DFT results

r2SCAN+rVV10 and HSE06 predicts that C16H12Cl2CoN8 (space group P-1) has a max. polar LO freq. of 3198 cm⁻¹.
r2SCAN gives Ba3CaPdO6 (space group R-3c) a max. polar LO freq. of 563 cm⁻¹.
r2SCAN and HSE06 gives Ag2Ru2O7 (space group C2/m) a max. polar LO freq. of 866 cm⁻¹.
r2SCAN gives NaP4N7 (space group C2/c) a max. polar LO freq. of 1427 cm⁻¹.
r2SCAN predicts that BaSn(AsO4)2 (space group C2/m) has a max. polar LO freq. of 950 cm⁻¹.
r2SCAN predicts that barium yttrium oxide (space group Cmcm) has a max. polar LO freq. of 600 cm⁻¹.
r2SCAN+U and HSE06 gives Sr3Fe3TaSi2O14 (space group P321) a max. polar LO freq. of 1016 cm⁻¹.
r2SCAN predicts that alpha-lithium oxide has a max. polar LO freq. of 734 cm⁻¹.
r2SCAN and r2SCAN+rVV10 predicts that Rb2GeS3 (space group C2/m) has a max. polar LO freq. of 466 cm⁻¹.
r2SCAN gives TlBS3 (space group P21/c) a max. polar LO freq. of 749 cm⁻¹.
r2SCAN+U and HSE06 predicts that NdVO3 (space group P-1) has a max. polar LO freq. of 706 cm⁻¹.
r2SCAN predicts that TiMnCoGe (space group F-43m) has a max. polar LO freq. of 371 cm⁻¹.
r2SCAN and r2SCAN+rVV10 predicts that SrCuSbSe3 (space group P21/m) has a max. polar LO freq. of 203 cm⁻¹.
r2SCAN predicts that LaAgOTe (space group P4/nmm) has a max. polar LO freq. of 498 cm⁻¹.
r2SCAN predicts that ordered Ba0.8Sr0.2O (space group I4/m) has a max. polar LO freq. of 421 cm⁻¹.
r2SCAN+rVV10 and HSE06 predicts that Ba2MnS3 (space group Pnma) has a max. polar LO freq. of 325 cm⁻¹.
r2SCAN+U and HSE06 gives double perovskite Ca2FeTaO6 a max. polar LO freq. of 755 cm⁻¹.
r2SCAN and HSE06 gives Sr2Fe2OSe2F2 (space group I4/mmm) a max. polar LO freq. of 494 cm⁻¹.
r2SCAN predicts that Mg2ScNbO6 (space group R3) has a max. polar LO freq. of 791 cm⁻¹.
r2SCAN and r2SCAN+rVV10 gives Ca(SCN)2·2H2O (space group Pnma) a max. polar LO freq. of 3524 cm⁻¹.
r2SCAN+U predicts that MgNiPt2O6 (space group Cmmm) has a max. polar LO freq. of 757 cm⁻¹.
r2SCAN gives Na2SnTeO6 (space group P-31c) a max. polar LO freq. of 692 cm⁻¹.
r2SCAN and r2SCAN+rVV10 gives mercury(II) orthoborate (space group R-3c) a max. polar LO freq. of 1359 cm⁻¹.
r2SCAN predicts that K6CdO4 (space group P63mc) has a max. polar LO freq. of 451 cm⁻¹.